First-principles data

trigonal ordered In₀.₅Al₀.₅N (P3m1, #156), fixed GaAlN₂ cell
functional: r²SCAN
m_e*: 0.24 mₑ

rhombohedral lanthanum aluminate, +2.25% axial strain along [112̄0] at fixed cross-section
functional: GGA-PBE
m_e*: 0.75 mₑ

tetragonal Ti₂PbSrO₆ (P4/mmm, #123)
functional: GGA-PBE
remark: doubtful
m_e*: 0.65 mₑ

InGa2Al2As5 (Cm)
functional: GGA-PBE
m_e*: 0.04 mₑ

Cs3ZnBr5 (I4/mcm), -4.5% biaxial strain in the (001) plane, other dimensions held
functional: LDA
m_e*: 0.35 mₑ

monoclinic ordered CdS₀.₈Se₀.₂ (Cm, #8), +3% (010) biaxial strain, out-of-plane dimension fixed
functional: GGA-PBEsol
m_e*: 0.09 mₑ

orthorhombic Sn₂GeSiO₈ (Pmmm, #47), +2% (100) biaxial strain, out-of-plane dimension fixed
functional: r²SCAN
m_e*: 0.23 mₑ

orthorhombic AlGaInP₃ (Imm2, #44), fixed InGaAlAs₃ cell
functional: PBEsol+D3(BJ)
m_e*: 0.07 mₑ

monoclinic Ga₄In₄P₅As₃ (Cm, #8), uniaxial [010] strain of -0.8%
functional: GGA-PBE
remark: doubtful: the gap is so narrow that the bands may be inverted
m_e*: 0.03 mₑ

trigonal CuAgBr₂ (P3m1, #156), (0001) biaxial strain, ε = +1.5%
functional: GGA-PBE
m_e*: 0.15 mₑ

In4AlN5 (I4/mmm)
functional: GGA-PBEsol
m_e*: 0.11 mₑ

orthorhombic ordered Mg₀.₂₅Zn₀.₇₅O (Amm2, #38)
functional: r²SCAN
m_e*: 0.26 mₑ

monoclinic ordered MgS₀.₇₅Te₀.₂₅ (Pm, #6)
functional: SCAN
m_e*: 0.26 mₑ

Mg2Sn2HfO8 (C2/m)
functional: GGA-PBE
m_e*: 0.35 mₑ

Mg4Bi2BrCl (P2/m)
functional: GGA-PBE
remark: doubtful: the cells may differ in a second way, such as a distortion that only some of them made, so their differences needn't come from the stated change
m_e*: 0.06 mₑ

tetragonal CSi₅N₈ (I4̄, #82)
functional: GFN1-xTB (tight binding)
m_e*: 1.00 mₑ

orthorhombic ordered Mo₀.₇₅W₀.₂₅S₂ (Pmm2, #25), (010) biaxial strain, ε = -0.8%
functional: rev-vdW-DF2
remark: doubtful
m_e*: 0.67 mₑ

CdSn2GeO4 (Cm), at 4.5 GPa
functional: rev-vdW-DF2
m_e*: 0.87 mₑ

trigonal ordered WS₀.₂₅Se₁.₇₅ (P3m1, #156), -3% axial strain along [112̄0] at fixed cross-section
functional: LDA
remark: doubtful
m_e*: 0.44 mₑ

monoclinic SnGe₄SeTe₄ (Cm, #8), +2% (010) biaxial strain, out-of-plane dimension fixed
functional: GGA-PBE
remark: doubtful
m_e*: 0.27 mₑ

clinoenstatite-type magnesium metagermanate, pressurized to 3 GPa
functional: GGA-PBE
m_e*: 0.35 mₑ

trigonal ordered WS₁.₅Te₀.₅ (P3m1, #156)
functional: PBE+D3(BJ)
m_e*: 0.44 mₑ

tetragonal CaCs₂H₂Cl₂ (P4/mmm, #123)
functional: LDA
m_e*: 1.15 mₑ

tetragonal aluminum phosphate (I4̄, #82), (001) biaxial strain, ε = -2.25%
functional: GGA-PBEsol
m_e*: 0.55 mₑ